First-principles data

formula & system & theory & remark & result \\
\hline
the reaction Al(N(CH3)2)2(acac)* → Al(N(CH3)2)(acac)* + N(CH3)2* on Al-terminated θ-CuAl2(001) & acac: acetylacetonate & harmonic transition-state theory on optB88-vdW//rev-vdW-DF2 & the same calculation in rev-vdW-DF2 missed its lab check on barriers & log10 of the forward rate constant in s⁻¹ (200 °C) 1.4; log10 of the forward rate constant in s⁻¹ (300 °C) 3.6; log10 of the forward rate constant in s⁻¹ (400 °C) 5.1; log10 of the backward rate constant in s⁻¹ (300 °C, per site at unit coverages) 3.2; log10 of the reaction probability per collision from the gas (300 °C) 0.0 \\
CH$_3$OH* → CH$_3$O* + H* on Mo(110) already carrying 2.7 × 10¹⁴ CH$_2$CHCH$_2$/cm² & 1.12 nm² cell & harmonic transition-state theory on optB88-vdW//rev-vdW-DF2 & the same calculation in rev-vdW-DF2 missed its lab check on clean surfaces' barriers & log10 of the forward rate constant in s⁻¹ (200 °C) 11.6; log10 of the forward rate constant in s⁻¹ (300 °C) 11.8; log10 of the forward rate constant in s⁻¹ (400 °C) 12.0; log10 of the backward rate constant in s⁻¹ (300 °C, per site at unit coverages) -2.3 \\
reaction RuCp2* + H* → Ru(Cp)* + CpH* on Ru(0001) precovered with 10.1 H per nm² & 1.59 nm² cell & harmonic transition-state theory on optB88-vdW//rev-vdW-DF2 & the same calculation in rev-vdW-DF2 missed its lab check on clean surfaces' barriers; the search may have missed a lower arrangement of the layer; the path may rise further; only an estimate, as no saddle converged; may be too fast, as any rise to the separated fragments isn't counted & log10 of the forward rate constant in s⁻¹ (200 °C, per site at unit coverages) -3.8; log10 of the forward rate constant in s⁻¹ (300 °C, per site at unit coverages) -0.8; log10 of the forward rate constant in s⁻¹ (400 °C, per site at unit coverages) 1.3 \\
the reaction CCHCHC(C)O* → CCHCHCC* + O* on Rh(211) & - & harmonic transition-state theory on optB88-vdW//rev-vdW-DF2 & the same calculation in rev-vdW-DF2 missed its lab check on barriers & log10 of the forward rate constant in s⁻¹ (200 °C) -1.0; log10 of the forward rate constant in s⁻¹ (300 °C) 1.5; log10 of the forward rate constant in s⁻¹ (400 °C) 3.3; log10 of the backward rate constant in s⁻¹ (300 °C, per site at unit coverages) 1.8 \\